Calculated properties

low-density amorphous structure of InGaZnO$_{4}$ at 5.53 grams per cubic centimetre, Zn atom (bonded to 4 O; 3.61 Å from the defect) at interstitial H (charge -1; as H on metal; nearest metals Zn at 1.7 Å, Zn at 1.9 Å, Zn at 2.1 Å, Ga at 2.7 Å and Zn at 2.7 Å) | LAK on r2SCAN geometries (remark: such values missed their lab check; a learned potential made the glass; usually not the lowest form at this charge) | quadrupole coupling C_Q of ⁶⁷Zn 30.8 MHz